DFT results

monoclinic MgHg2S3 [Cm, No. 8], ordered, space group Cm | SevenNet-l3i5 (machine-learned potential) | volume 25.8 Å³ per atom
monoclinic AlInB8P6Sb4 [Pm, No. 6], ε_[010] = +1%, uniaxial | hybrid DFT (HSE06) | volume 16.3 Å³ per atom
tetragonal Ru2CoPt4Ag [P4/mmm, No. 123] | PET-OMat-S (machine-learned potential) | volume 14.8 Å³ per atom
tetragonal PbSbNO2 [P4/mmm, No. 123] | DFT (r2SCAN) | volume 13.3 Å³ per atom
rhombohedral Cu3VS3Te [R3m, No. 160] | hybrid DFT (HSE06) | volume 21.6 Å³ per atom
orthorhombic ordered NbSn1.5Ge0.5 [Fdd2, No. 43], ε_[001] = -1.2%, uniaxial | PET-MAD-S 1.6 (machine-learned potential) | volume 21.3 Å³ per atom
Pb5Mg2Se2Te5 [R3m], +1% biaxial strain in the (0001) plane | hybrid DFT (HSE06) | volume 30.8 Å³ per atom
trigonal BiAs5Se6Te3 [P3m1, No. 156] | rev-vdW-DF2 | volume 25.5 Å³ per atom